crystal; symmetry; functional; remark; result
ScGa2Ge; P4/mmm; r²SCAN; metallic, and in good metals electrons carry most of the heat; "ratio of bulk to shear moduli (K/G) 2.71; vl 4.51 km s⁻¹; transverse elastic wave velocity vt 2.24 km s⁻¹; average speed of sound 2.52 km s⁻¹; T_Debye 290 K; minimum lattice thermal conductivity 0.75 W m-1 K-1"
K2LiTiBr6; P21/c; r2SCAN+U+rVV10; -; net spin moment 0.10 μB/atom
Rb3Sr2US6; C2/m; r2SCAN+rVV10; -; "U–S nearest-neighbor distance 2.66 Å; Sr–S nearest-neighbor distance 2.98 Å; Rb–S nearest-neighbor distance 3.26 Å"
CsSmMo2O8; P-3m1; r²SCAN; -; "Mo–O nearest-neighbor distance 1.72 Å; Sm–O nearest-neighbor distance 2.31 Å; Cs–O nearest-neighbor distance 3.26 Å"
La4Ga2Ge5; P2/m; r²SCAN; -; "energy width ΔE of the hyperbolic window 0.00 eV; mean interband ε″ (800–2500 nm) 31"
Sr2CoRhO6; C2/m; r2SCAN+U; -; "free-carrier plasma frequency 1.89 eV; rms Fermi velocity ⟨v_F²⟩^(1/2) 2.70 ×10⁵ m/s; λ × ρ0 40.2 ×10⁻¹⁶ Ω m²; min. plasma freq. 1.74 eV; maximum plasma frequency 2.08 eV; electrical resistivity times electron mean free path (ρ·λ) for transport along the best axis 32.5 ×10⁻¹⁶ Ω m²"
Ti3Pt; Pm-3n; r²SCAN; -; avg. spin mag. moment per Ti (own + induced) 0.53 Bohr magnetons
YZn2Ge2; Cmcm; r²SCAN; -; "L* (CIELAB colour) 80; color coordinate a* -1; CIE 1976 b* coordinate 2; chroma C* 2"
La6YIn2; C2/m; r²SCAN; -; "interband ε2 at 0.5 eV 90; interband ε2 at 0.75 eV 66; interband ε2 at 1 eV 51; interband ε2 at 1.25 eV 44; interband ε2 at 1.5 eV 36; interband ε2 at 2 eV 24"
MgGeSb2; I-42d; GW (G0W0 from r2SCAN); -; calculated energy gap 1.10 eV
Li3FeN2; Ibam; r²SCAN; -; "pressure derivative of the band gap -3.5 meV/GPa; calculated slope of Eg versus the natural logarithm of volume 0.32 eV; calculated aV (lowest direct gap) 0.69 eV; d(log moment)/d(log volume) 0.55; bulk modulus (K) 93.6 GPa"
Rb2UBr5F; Cm; r2SCAN+U shifted to the HSE06 gap; -; "long-wavelength refractive index 1.70; high-frequency dielectric constant ε∞ 2.89; 589 nm refractive index 1.73; long-wavelength Δn 0.028; birefringence at 589 nm 0.029; Abbe number Vd 29"
V6Mo5Fe; Immm; r²SCAN; -; "d(log moment)/d(log volume) 5.39; bulk modulus (K) 214 GPa"
Fr3H2I; P-3m1; r2SCAN+rVV10; -; "absolute value of the nuclear quadrupole coupling constant of iodine 108 MHz; highest nuclear quadrupole resonance frequency of iodine 32.3 MHz"
Y8PtSb3Te4; R-3m; r2SCAN+rVV10; -; "Y–Pt nearest-neighbor distance 2.84 Å; Y–Sb nearest-neighbor distance 3.02 Å; Y–Te nearest-neighbor distance 3.12 Å"
K2Ba(NO2)4; C2/m; r²SCAN; -; energy separation ΔE to the next valence band 0.00 eV
TiVRh6; P4/mmm; r²SCAN; -; "modulus of rigidity 157 GPa; E 394 GPa; Poisson's coefficient ν 0.25; ρ 10.9 g/cm^3; bulk modulus (K) 266 GPa; elastic anisotropy index Aᵁ 0.39"
C11H23FeN2SSi2; P-1; r2SCAN+rVV10; -; net spin moment 0.00 μB/atom
Ti4MoRh3; I4/mmm; r²SCAN; -; bulk resistivity times mean free path along the axis where the product is largest 22.0 ×10⁻¹⁶ Ω m²
Ba2LaThO6; P21/c; r²SCAN; -; "magnetic moment on the lanthanum atom 0.04 Bohr magnetons; magnetic moment on the thorium atom 0.07 Bohr magnetons"
Au2Sb; Cmcm; r²SCAN; -; "Au-5d N(EF) per eV per Au atom 0.12; Sb-5s N(EF) per eV per Sb atom 0.038; Sb-5p N(EF) per eV per Sb atom 0.60"
ThGaAl; P-6m2; r²SCAN; -; "σ_abs/V for a small spherical nanoparticle in water at λ = 400–700 nm 13 μm²/μm³; σ_abs/V for a small spherical nanoparticle in water at λ = 700–1350 nm 3.8 μm²/μm³"
Y2Ti3Si4; P21/c; r²SCAN; -; "Js 0.093 T; spin polarisation P(EF) -6 %"
Ba3Sr3Mo2N8; P212121; r²SCAN; -; "5p orbital population per Ba atom (occupied states) 5.9; occupied Ba 5p band center relative to the valence band maximum -11.90 eV; 4d orbital population per Mo atom (occupied states) 4.1; occupied Mo 4d band center relative to the valence band maximum -2.93 eV; 2p orbital population per N atom (occupied states) 4.4; occupied N 2p band center relative to the valence band maximum -1.43 eV"